Calculated properties

PBE gives CeIr4B4 in P42/n a magnetic moment of 0.00 μ_B/atom. HSEsol predicts that the rubidium silver copper chloride Rb$_{2}$AgCuCl$_{6}$ in I4/mmm, no. 139 has a magnetic moment of 0.00 μ_B/atom. PBE predicts that Li4MgBi2 in I212121 has a magnetic moment of 0.00 μ_B/atom. r2SCAN predicts that the cesium strontium hydride CsSr$_{2}$H$_{5}$ in I4/mcm, no. 140 has a magnetic moment of 0.00 μ_B/atom.